First-principles data

When monazite-type strontium selenate is calculated with Boltzmann equation in the hybrid HSE06, the fraction of the lattice thermal conductivity due to wave-like tunneling at room temperature with the HSE06 hybrid functional is 26.84 %, the max/min LTC anisotropy at room temperature (DFT-HSE06 + BTE) is 1.22, the smallest eigenvalue of κ_lat (HSE06, phonon BTE, T = 300 K) is 1.19 W m-1 K-1, the mean relative phonon linewidth at room temperature (HSE06) is 3.8 % and the average lattice thermal conductivity at room temperature from the Boltzmann transport equation (HSE06) is 1.32 W m-1 K-1.

We ran r²SCAN on the (110) surface of AgCuCdGeSe4 (space group I-4) (remark: perhaps lowered by a distortion) and found that its specific surface energy is 0.50 J m⁻².

We ran r²SCAN on CaAu2Si (space group Cmcm) and found that its transport spin polarization (negative if minority spins dominate) is 0.00 %, its ħω_p (minimum over directions) is 4.86 eV, its largest principal value of the plasma frequency tensor is 5.50 eV, its electron mean free path–resistivity product λρ_0 is 14.1 10⁻¹⁶ Ω m², its ρ × λ (best axis) is 13.8 10⁻¹⁶ Ω m² and its ρ_0λ along the worst transport axis is 14.8 10⁻¹⁶ Ω m².

We ran r²SCAN on the (100) face of K2AuP (space group Cmcm) and found that its specific surface energy is 0.33 J m⁻².

We ran Boltzmann equation in r2SCAN on Ba5Al6O14 (space group Cmc2_1) and found that its off-diagonal share of the lattice thermal conductivity at room temperature from r2SCAN Boltzmann transport is 17.51 %, its ratio of the largest to the smallest principal lattice thermal conductivity at room temperature calculated with r2SCAN is 1.39, its lowest directional κ_L at room temperature (r2SCAN) is 2.51 W m-1 K-1, its r2SCAN average phonon linewidth-to-frequency ratio at room temperature is 1.7 % and its orientation-averaged phonon thermal conductivity at room temperature from r²SCAN Boltzmann transport calculations is 2.99 W m-1 K-1.

When the (130) surface of Ti3SiN (space group Cmcm) is calculated with r²SCAN, the WF is 4.05 eV.

We ran Boltzmann equation in PET-MAD, on a structure that the potential relaxed and DFT didn't on LiCu2PS4 (space group I-42m) (temperature: 300) and found that its off-diagonal fraction κ_OD/κ_L at room temperature (phonon Boltzmann transport, MLFF) is 3.52 %, its relative weight of the four-phonon channel in the scattering of phonons that carry heat, from MLIP-based Boltzmann transport at room temperature is 15.7 %, its Λ_50 at room temperature (phonon BTE, MLIP) is 97.9 nm, its lattice contribution to the a-axis thermal conductivity at room temperature (MLFF + BTE) is 5.02 W m-1 K-1, its BTE-calculated LTC along the b axis at room temperature using a machine-learning force field (MLFF) is 5.02 W m-1 K-1 and its c-axis phonon thermal conductivity κ_ph at room temperature (Boltzmann transport equation, MLFF) is 5.28 W m-1 K-1.

We ran r²SCAN on the (11-20) surface of Sc3IrAl3Si2 (space group P-62m) and found that its specific surface energy is 1.56 J m⁻².

We ran the Boltzmann equation for a metal (on r2SCAN's electron-phonon coupling, with PBEsol's spin-orbit correction) on Bi4As3Se (space group Pm) and found that its electron MFP at room temperature (r²SCAN, incl. SOC correction if any) is 2.6 nm, its intrinsic (phonon-limited) resistivity ρ_e-ph at room temperature (r²SCAN plus SOC correction, if any) is 117.34 micro-ohm cm, its electrical resistivity of a square nanowire 8 nm wide at room temperature (r2SCAN, with any SOC correction) is 102.3 micro-ohm cm, its r2SCAN Drude scattering time τ of electrons at room temperature, including any SOC correction is 3.2 fs, its ratio of the largest to the smallest principal resistivity is 1.81 and its e-ph-limited resistivity at room temperature, minimised over current direction is 83.95 micro-ohm cm.

When Nb5Se8 (space group C2/m) is calculated with r2SCAN+rVV10, the mass density is 6.73 g/cc, the E_hull (compound itself excluded from the hull) is 36 meV/atom, the crystal binding energy relative to isolated atoms is 5.28 eV/atom and the D(E_F) is 0.28 per eV per atom.

When Al2CS (space group I-42d) is calculated with phonons at Γ and the response to a field (r2SCAN), the DC dielectric constant specified in the AMSET settings is 9.9 and the effective phonon energy for polar optical scattering is 71 meV.

When perovskite SrBiO3 (temperature: 300, bands: hse06, carriers: holes, doping: 19) is calculated with strained cells' levels (r2SCAN, without spin-orbit coupling), the hole deformation potential is 2.9 eV.